{"formula": "Cu₃BeO₄", "sg": "P4₂/mmc", "xc": "HSE06", "site magnetic moment (max.) [μB]": 0.70, "volume magnetization μ0M [T]": 0.00, "magnetic energy difference ΔE = E_other − EFM (lowest-energy other order) [meV per magnetic atom]": -10}
{"formula": "BF₃", "sg": "P2₁2₁2₁", "xc": "GW (G0W0 from r2SCAN)", "calculated band gap Eg [eV]": 14.51}
{"formula": "ZnSn₃Sb₂", "sg": "Pmma", "xc": "r2SCAN+rVV10", "ρ [g/cc]": 5.69, "decomposition energy ΔEd (compound minus competing phases) [meV per atom]": 11, "crystal binding energy relative to isolated atoms [eV atom⁻¹]": 2.99, "DOS(EF) [per eV per atom]": 0.03}
{"formula": "Ti7Mn8Ga", "sg": "Pm-3m", "xc": "PBEsol", "site magnetic moment (max.) [μB]": 1.14, "volume magnetization μ0M [T]": 0.39, "magnitude of the spin polarization at the Fermi level [%]": 60, "magnetic energy difference ΔE = E_other − EFM (lowest-energy other order) [meV per magnetic atom]": 15}
{"formula": "Mg₂Sc₂Se₅", "sg": "C2/m", "xc": "r2SCAN+rVV10", "ρ [g/cc]": 4.37, "decomposition energy ΔEd (compound minus competing phases) [meV per atom]": 10, "crystal binding energy relative to isolated atoms [eV atom⁻¹]": 4.58}
{"formula": "Mg2Mo3O8", "sg": "P63mc", "xc": "HSE06", "calculated Eg (direct) [eV]": 3.04, "ρ [g/cc]": 5.46}
{"formula": "CrIr₂O₇", "sg": "C2/c", "xc": "r2SCAN+rVV10", "net spin moment [μB/atom]": 0.21}
{"formula": "CuGaMoO₅", "sg": "Pca2₁", "xc": "r2SCAN+rVV10", "V/N [Å^3/atom]": 11.0}
{"formula": "Zr₃C", "sg": "Pnma", "xc": "r²SCAN", "V/N [Å^3/atom]": 19.1}
{"formula": "La₄Mn₃AlSi₄B₁₂", "sg": "C222", "xc": "r²SCAN", "ρ [g/cc]": 5.02, "decomposition energy ΔEd (compound minus competing phases) [meV per atom]": 23, "crystal binding energy relative to isolated atoms [eV atom⁻¹]": 5.68, "DOS(EF) [per eV per atom]": 0.26}
{"formula": "IrI2Br2", "sg": "P-1", "xc": "r2SCAN+rVV10", "calculated Eg (direct) [eV]": 1.22}
{"formula": "Cs₂CaTe₂", "sg": "Ibam", "case": "(0 1 0) face", "xc": "r²SCAN", "ionisation energy [eV]": 3.86}